Simulation summary

We ran the RPA on formation and cohesion (on r2SCAN's orbitals) on Mg2VO3 (Immm) (remark: from bcc V and O2 molecules) and found that its formation energy by the RPA is -2.693 eV per atom.
We ran the RPA on formation and cohesion (on r2SCAN's orbitals) on anti-K2NiF4-type Ca4OSb2 and found that its formation energy by the RPA is -1.81 eV per atom and its cohesive energy by the RPA is 3.83 eV per atom.
We ran the RPA on formation and cohesion (on r2SCAN's orbitals) on KLiF2 (P4/nmm) and found that its formation energy by the RPA is -3.036 eV per atom.
We ran the RPA on formation and cohesion (on r2SCAN's orbitals) on Cu2GeS2Se (Cmc2_1) and found that its formation energy by the RPA is -0.38 eV per atom and its cohesive energy by the RPA is 3.42 eV per atom.
We ran the RPA on formation and cohesion (on r2SCAN's orbitals) on the calcium titanium arsenide CaTiAs2 (R-3m) (remark: from hcp Ti and grey As) and found that its formation energy by the RPA is -1.04 eV per atom.
When CeN (Fm-3m) is calculated with the RPA on formation and cohesion (on r2SCAN's orbitals), the formation energy by the RPA is -1.578 eV per atom. In the lab, CeN (Fm-3m) shows a formation enthalpy of -78.2 kcal/mol (298 K).
We ran the RPA on formation and cohesion (on r2SCAN's orbitals) on Ca4AsBr5 (Cmmm) (remark: from grey As) and found that its formation energy by the RPA is -2.08 eV per atom.
We ran the RPA on formation and cohesion (on r2SCAN's orbitals) on magnesium zirconate (R3c) (remark: from hcp Zr) and found that its formation energy by the RPA is -3.39 eV per atom.
We ran the RPA on formation and cohesion (on r2SCAN's orbitals) on antiperovskite AlCe3N and found that its formation energy by the RPA is -0.668 eV per atom.
We ran the RPA on formation and cohesion (on r2SCAN's orbitals) on SbSeZr (Immm) (remark: from hcp Zr) and found that its formation energy by the RPA is -1.075 eV per atom.
When the sodium lanthanum tantalum oxide NaLaTa2O7 (I-4m2) is calculated with the RPA on formation and cohesion (on r2SCAN's orbitals), the formation energy by the RPA is -3.13 eV per atom.
When Zr5Bi (R32) is calculated with the RPA on formation and cohesion (on r2SCAN's orbitals) (remark: from hcp Zr), the formation energy by the RPA is -0.142 eV per atom.
When Mg3SSe2 (P-3m1) is calculated with the RPA on formation and cohesion (on r2SCAN's orbitals), the formation energy by the RPA is -1.59 eV per atom and the cohesive energy by the RPA is 3.52 eV per atom.
When the potassium lithium telluride KLiTe (P4/nmm) is calculated with the RPA on formation and cohesion (on r2SCAN's orbitals), the formation energy by the RPA is -1.273 eV per atom.
When SrTiN2 (P4/nmm) is calculated with the RPA on formation and cohesion (on r2SCAN's orbitals) (remark: from hcp Ti), the formation energy by the RPA is -1.45 eV per atom.
We ran the RPA on formation and cohesion (on r2SCAN's orbitals) on TeO3 (R-3c) and found that its formation energy by the RPA is -0.97 eV per atom and its cohesive energy by the RPA is 3.37 eV per atom. As measured, it has a formation enthalpy of -348 kJ/mol (298 K).
When PdSn intermetallic (Pnma) is calculated with the RPA on formation and cohesion (on r2SCAN's orbitals) (remark: from white Sn), the formation energy by the RPA is -0.61 eV per atom.
When silicon phosphide (P6_3/mmc) is calculated with the RPA on formation and cohesion (on r2SCAN's orbitals), the formation energy by the RPA is -0.17 eV per atom and the cohesive energy by the RPA is 4.07 eV per atom. Experimentally, SiP (Cmc21) has a formation enthalpy of -15 kcal/mol.
We ran the RPA on formation and cohesion (on r2SCAN's orbitals) on the scandium nickel silicide ScNi2Si2 (I4/mmm) and found that its formation energy by the RPA is -0.70 eV per atom and its cohesive energy by the RPA is 4.97 eV per atom.
We ran the RPA on formation and cohesion (on r2SCAN's orbitals) on aluminum iodide (C2/m) and found that its formation energy by the RPA is -0.82 eV per atom and its cohesive energy by the RPA is 2.51 eV per atom. Experimentally, AlI3 (P21/c) has a formation enthalpy of -72.8 kcal/mol, or -0.789 eV/atom (298 K) and a cohesive energy of 209 kcal/mol, or 2.27 eV per atom (298 K).
When CaLaMgO6Ta (P2_1) is calculated with the RPA on formation and cohesion (on r2SCAN's orbitals), the formation energy by the RPA is -3.38 eV per atom.
When the gallium titanium nitride GaTi3N2 (P6_3/mmc) is calculated with the RPA on formation and cohesion (on r2SCAN's orbitals) (remark: from hcp Ti), the formation energy by the RPA is -1.40 eV per atom.
We ran the RPA on formation and cohesion (on r2SCAN's orbitals) on the lanthanum copper niobium oxide LaCuNb2O7 (I-4m2) and found that its formation energy by the RPA is -2.67 eV per atom.
When the titanium zinc nitride Ti3ZnN (Pm-3m) is calculated with the RPA on formation and cohesion (on r2SCAN's orbitals) (remark: from hcp Ti), the formation energy by the RPA is -0.883 eV per atom.